Computed values

Crystal, Space group, Case, Method, net spin moment [μ_B/atom]
manganese aluminum (MnAl), "Pm3̄m, cubic", "(110) surface, film thickness 10.3 Å", HSE12s, 1.96